Simulation summary

When a Ga atom (bonded to 4 O; 3.24 Å from the defect) at an O vacancy (charge 0; the missing O was bonded to 1 In, 1 Ga and 2 Zn; nearest metals Zn at 1.4 Å, Zn at 1.7 Å, In at 2.3 Å, Ga at 2.7 Å and Ga at 3.1 Å) in a-InGaZnO₄ (cooling rate 3 K/ps) is calculated with HSE06 on r2SCAN geometries (remark: such values missed their lab check; a learned potential made the glass; includes a lasting rearrangement of the glass), the nuclear quadrupole coupling constant C_Q of ⁷¹Ga is 3.7 MHz.